Within r2SCAN meta-GGA, Mg substituting for Si at the (011) twin boundary in C54 TiSi2 (one solute atom per 1.13 nm², with a the shortest axis and c the longest) (remark: not checked against measurements) is found to have an energy change on moving the solute from a substitutional site in bulk TiSi2 to the most stable segregation site of 0.02 eV.